Calculated properties

TaAs (tantalum arsenide) in I4_1md, no. 109 was studied in r2SCAN meta-GGA, where its lowest optical phonon at the zone centre (negative if imaginary) equals 124.2 cm⁻¹.